* As4S3Se3, ultrathin sheet: PBE+D3 (remark: doubtful: it includes the strain energy of another functional's geometry) E_form -0.07 eV/atom